DFT results

[GFN1-xTB (tight binding)] Si5Ge2Sn3 (space group Cm), +3% biaxial strain in the (001) plane: energy relative to the unstrained cell = 13.63 meV/atom, mean in-plane stress, positive in tension = 2.821 GPa
[SevenNet-l3i5+D3(BJ) (machine-learned potential)] ordered LiGa0.5Al0.5Ge (space group R3m), shear strain of +5.4% between the [11-20] and [0001] directions: energy relative to the unstrained cell = 4.409 meV/atom, shear stress = 1.484 GPa
[MACE-MPA-0 (machine-learned potential)] Hf2VSe6, sheet, +2.4% biaxial strain in its plane: energy relative to the unstrained cell = 8.579 meV/atom, mean in-plane stress, positive in tension = 1.397 N/m
[DFT (r2SCAN)] rock-salt LaAs, +1.5% [110] uniaxial strain: energy relative to the unstrained cell = 1.932 meV/atom, uniaxial stress, positive in tension = 1.421 GPa